DFT results

Sr4Sb3 [I-43d, #220] by DFT (r2SCAN) → length of lattice vector a 10.00 Å